According to r²SCAN, La4GeCBi in Cmcm has a Ge 4p-band center vs. EF (occupied states) of -1.64 eV, a C 2p PDOS per atom integrated over occupied states of 3.0, a C 2p-band center vs. EF (occupied states) of -2.13 eV, a Bi 6s PDOS per atom integrated over occupied states of 1.6, a Bi 6s-band center vs. EF (occupied states) of -11.09 eV and a Bi 6p PDOS per atom integrated over occupied states of 3.8.
According to r2SCAN+rVV10, AsBa2GeSb in P2_1/m has an As 4p-band center vs. EF (occupied states) of -1.95 eV.
According to r²SCAN, Cu2SbSe4 in P-42m has a Se 4p-band center vs. EF (occupied states) of -2.98 eV.
At the r²SCAN level, AlS2Sn in R-3m shows a S 3p-band center vs. EF (occupied states) of -3.01 eV.